PBEsol gives rhombohedral InGa3Al3P7 [#160] a transverse sound velocity vt of the polycrystalline aggregate of 3.609 km s⁻¹ and an elastic Debye temperature θD of 433.2 K.
PET-MAD-S 1.6 (machine-learned potential) gives Mg3HgIr2Cu6 [R3m] a transverse sound velocity vt of the polycrystalline aggregate of 2.380 km s⁻¹ and an elastic Debye temperature θD of 324.0 K.
PBEsol predicts that tetragonal Sr3CaS3O [#123] has a transverse sound velocity vt of the polycrystalline aggregate of 3.288 km s⁻¹ and an elastic Debye temperature θD of 377.4 K.
optB88-vdW predicts that Cs2KRbCa4Sb4 [I4mm] has a transverse sound velocity vt of the polycrystalline aggregate of 1.601 km s⁻¹ and an elastic Debye temperature θD of 153.5 K.
PBEsol gives orthorhombic GaAl5P6 [#25] a transverse sound velocity vt of the polycrystalline aggregate of 4.212 km s⁻¹ and an elastic Debye temperature θD of 510.6 K.
PBEsol predicts that PbMgZn2Se2Te2 [Cm] has a transverse sound velocity vt of the polycrystalline aggregate of 1.683 km s⁻¹ and an elastic Debye temperature θD of 188.6 K.
HISS+SOC predicts that cubic MgTlInZnF6 [#216] has a transverse sound velocity vt of the polycrystalline aggregate of 2.359 km s⁻¹ and an elastic Debye temperature θD of 326.9 K.
r2SCAN predicts that monoclinic Ta10SiGe [#12] has a transverse sound velocity vt of the polycrystalline aggregate of 2.067 km s⁻¹ and an elastic Debye temperature θD of 267.5 K.
PBEsol predicts that monoclinic BaCdH2O2At2 [#8] has a transverse sound velocity vt of the polycrystalline aggregate of 1.057 km s⁻¹ and an elastic Debye temperature θD of 122.0 K.
r2SCAN gives orthorhombic ScSeF [#63] a transverse sound velocity vt of the polycrystalline aggregate of 2.900 km s⁻¹ and an elastic Debye temperature θD of 365.2 K.
PBEsol gives tetragonal MoCo8 [#139] a transverse sound velocity vt of the polycrystalline aggregate of 3.543 km s⁻¹ and an elastic Debye temperature θD of 533.3 K.
GFN1-xTB (tight binding) gives monoclinic Ge3Si6C [#8] a transverse sound velocity vt of the polycrystalline aggregate of 3.540 km s⁻¹ and an elastic Debye temperature θD of 430.4 K.